Simulation summary

DFT (r2SCAN) run on VAgF6 in R-3, rhombohedral finished: elastic constant C33 = 31.06 GPa, elastic constant C44 = 16.48 GPa, Poisson's ratio (Hill average) = 0.309, longitudinal speed of sound in a polycrystal = 2.770 km/s, transverse speed of sound in a polycrystal = 1.456 km/s, elastic Debye temperature = 202.7 K